Li2CeN2 in P-3m1, no. 164, (10-11) slab, 5.4 Å film by r²SCAN → electron affinity 1.85 eV
TaMo6 in R-3, no. 148 by EAM (force field) → elastic constant C44 118.7 GPa, Poisson's ratio (Hill average) 0.304, longitudinal speed of sound in a polycrystal 6.030 km/s, transverse speed of sound in a polycrystal 3.202 km/s, elastic Debye temperature 423.7 K